Calculated properties

DFT (PBE) run on rutile GeO2, point defect Ag(Ge), doped at 1 in 8, biaxially strained by -2% in the (001) plane (remark: doubtful: the moment doesn't fit the electron count, so bands are partly filled on this k-mesh) finished: net spin moment of the cell = 0.500 μB, largest spin moment on one atom = 0.184 μB
rev-vdW-DF2 run on ZrTa2C3 [Pmmn] finished: computed band gap = 0.0 eV
DFT (PBEsol) run on monoclinic Ga2S3 [Cc], (010) surface, 9.8 Å film finished: electron affinity = 4.3 eV
DFT (PBE) run on Sr4Zr2SnPbO12 [P4/m] (remark: doubtful: the cell and its end members may not have kept one structure) finished: energy of mixing from Sr2ZrSnO6 and Sr2ZrPbO6 in the P4/mbm structure = 1.743 meV/atom